First-principles data

When As1 Ca1 Mg1 Sb1 Sr1 in Cmc2₁ (calculated at 600 K) is calculated with r2SCAN+rVV10, the Λ_median of heat-carrying phonons is 14 nm, the median v_g (heat carriers) is 2.3 km/s and the median relaxation time τ of the heat carriers is 5.3 ps.

We ran DFT (r2SCAN) on InAlTeO6 in P-31c and found that its electronic part of the relative permittivity (ε_el) is 3.75, its ε_ion is 6.70, its refr. index is 1.94, its Δn is 0.062, its optical reflectivity at photon energies below E_g is 0.102 and its α_e is 11.4 Å³ per formula unit.

When Cu2BeSnSe4 in I-4 is calculated with DFT (r2SCAN), the highest infrared-active longitudinal optical mode frequency is 467 1/cm.

We ran DFT (r2SCAN) on Nb1 Rh3 in Pm3̄m (remark: without LO-TO splitting) and found that its highest optical phonon frequency at Γ is 219 1/cm.